Computed values

Formula  Space group  Case  Theory  Ionization potential [eV]
RbLiSnCl6 (rubidium lithium tin chloride)  P312, No. 149  (11-20) slab, 13.0 Å thin film  PBEsol+D3(BJ)  6.02
RhTeCl  C2/m, No. 12  2D sheet, 1 monolayer  optB88-vdW  5.56